{"formula": "Na2MnInSe4", "sg": "P2/m", "xc": "r²SCAN", "unscreened plasma frequency [eV]": 1.56, "r.m.s. Fermi speed [×10⁵ m/s]": 3.13, "ρ0 × λ [×10⁻¹⁶ Ω m²]": 67.4, "ωp,min [eV]": 0.93, "ωp,max [eV]": 1.83, "ρ × λ (best axis) [×10⁻¹⁶ Ω m²]": 51.8}
{"formula": "TlAuCl2", "sg": "R-3m", "xc": "r²SCAN+rVV10", "electron density-of-states effective mass [m0]": 1.9, "effective density of states in the conduction band at room temperature [per cm³]": 6.3e+19, "E_CB2 − E_CB1 [eV]": 2.15, "hole effective mass mh* [m0]": 1.4, "valence band DOS mass [m0]": 9.2, "hole effective density of states (Nv) at room temperature [per cm³]": 7e+20}